Crystal; Case; Theory; Remark; Minimum Mn-Si distance from the solute [Å]; Minimum Mn-Ta distance from the solute [Å]; net Bader charge of the Mn solute [e]; Hirshfeld magnetic moment of the Mn solute [Bohr magnetons]; Voronoi atomic volume of segregated Mn [Å^3]
substitutional Mn on the Co site at the coincidence-site interface of Si-terminated CoSi₂(111) and Ta-terminated WC-structured TaN(0001); most stable site, one solute atom per 0.86 nm², matched at 7:12 surface cells, rotated by 10.9°, TaN strained by -2.2% and -2.2%; r²SCAN; an idealized interface, with no sites tried inside the TaN; 2.32; 2.77; 0.09; 2.18; 13.5